DFT results

[PBE+D3(BJ)] SnSiO4(100) slab (P2_1), 13.9 Å film: ionization potential = 8.05 eV